First-principles data

When Al1 Ba1 Pt2 Zn1 (space group I-4m2) is calculated with r2SCAN meta-GGA, the ε_1 at 633 nm is -9.1 and the ε_2 at 633 nm is 13.
When SrPdF5 (space group C2/c) is calculated with r2SCAN meta-GGA, the density-of-states mass of conduction electrons is 4.8 m0, the effective density of states in the conduction band at 300 K is 2.6e+20 cm^-3, the energy of the next same-spin conduction band above the lowest conduction band is 0.06 eV, the valence-band hole effective mass is 0.93 m0, the hole DOS effective mass is 5.0 m0 and the effective DOS N_v (T = 300 K) is 2.8e+20 cm^-3.
We ran r2SCAN meta-GGA on C1 Cu1 Na2 O7 S1 (space group P2_1/m) and found that its magnetization is 0.076 T.
We ran r2SCAN meta-GGA on Ge1 La1 Nb1 (space group I4/mmm) and found that its largest spin magnetic moment in an atom-centered sphere is 0.09 μ_B.
We ran r2SCAN meta-GGA on In2 Mg1 Sr3 (space group P4/mmm) and found that its density of states at the Fermi level is 0.63 per eV per atom.
When In1 Ir4 Sn1 Zn2 (space group P4/mmm) is calculated with r2SCAN meta-GGA, the density of states at the Fermi level is 0.16 per eV per atom.
We ran r2SCAN meta-GGA on Y2Ni3Rh (space group R-3m) and found that its ε_1 at 633 nm is -1.4 and its ε_2 at 633 nm is 26.
We ran r2SCAN+U on Ba2 Np1 O6 Sr1 (space group P2_1/c) and found that its number of electrons in occupied 5p states per Ba atom is 5.9, its normalized first moment of the occupied Ba 5p projected density of states about the VBM is -10.72 eV, its number of electrons in occupied 6d states per Np atom is 1.8, its normalized first moment of the occupied Np 6d projected density of states about the VBM is -2.67 eV, its number of electrons in occupied 5f states per Np atom is 3.6 and its normalized first moment of the occupied Np 5f projected density of states about the VBM is -1.08 eV.